## C1 Mo2 (Pbcn), ζ-Fe2N-type structure, axes a < c < b, in shear on (010) along [001], other stresses relaxed
r²SCAN results
lowest phonon frequency (of the zone-centre optical modes, negative if imaginary, at 14% shear strain): 3.27 THz
lowest phonon frequency (of the zone-centre optical modes, negative if imaginary, at 17.5% shear strain): 2.90 THz

## Pt (Fm3̄m), in shear on (110) along [1-10], other stresses relaxed
r²SCAN results
remark: a lower, probably false magnetic state was set aside; past the first instability in r2SCAN
lowest phonon frequency (over a small supercell's wavevectors without the translations, negative if imaginary, at 7% shear strain): 1.67 THz
lowest phonon frequency (over a small supercell's wavevectors without the translations, negative if imaginary, at 14% shear strain): 0.50 THz
lowest phonon frequency (over a small supercell's wavevectors without the translations, negative if imaginary, at 19.2% shear strain): -0.89 THz

## In1 P1 (P6₃mc), wurtzite structure, in tension along [0001], other stresses relaxed
r²SCAN results
lowest phonon frequency (over a small supercell's wavevectors without the translations, negative if imaginary, at 15% tensile strain): 1.38 THz

## O2 Si1 (P3₁21), α-quartz structure, in tension along [2-1-10], other stresses relaxed
r²SCAN results
remark: past the first instability in r2SCAN
lowest phonon frequency (over a small supercell's wavevectors without the translations, negative if imaginary, at 30% tensile strain): -1.56 THz
lowest phonon frequency (over a small supercell's wavevectors without the translations, negative if imaginary, at 32.5% tensile strain): -1.76 THz